formula & space group & case & theory & result & experiment \\
\hline
FeK₂Se₄Ti & P2/c & - & r2SCAN & net magnetic moment μ 0.00 μB/atom & - \\
MnScO$_{3}$ & R3 & - & r2SCAN+U & mass density 4.49 g cm⁻³ & MnScO3 (P63cm): density 4350 kg/m³ \\
NaEuSe$_{2}$ & R$\bar{3}$m & - & r2SCAN & mass density 5.12 g cm⁻³; energy relative to competing phases 44 meV/atom; cohesive energy of the solid 3.78 eV/atom; DOS(E$_{F}$) 0.69 per eV per atom & - \\
Ac$_{2}$O$_{2}$S & I4/mmm & - & r2SCAN & net magnetic moment μ 0.00 μB/atom & - \\
Mg$_{4}$PdO$_{5}$ & R$\bar{3}$m & - & PBE & mass density 4.64 g cm⁻³; energy relative to competing phases 150 meV/atom; cohesive energy of the solid 4.62 eV/atom & - \\
NiTa2S5 & Cmcm & - & HSE06 in a strained film (on r2SCAN+rVV10's cells) & ΔE$_{g}$ (HSE06) at 1% in-plane tensile strain 264 meV & - \\
zinc blende cobalt monoxide & F$\bar{4}$3m & transition: Néel & r2SCAN fit to orders, Monte Carlo & Néel temperature from energy mapping 91 K & CoO (Fm-3m): Néel temperature 291 K (bulk) \\
ZnRhIO$_{6}$ & P312 & - & r2SCAN & ΔE$_{f}$ -0.76 eV/atom & - \\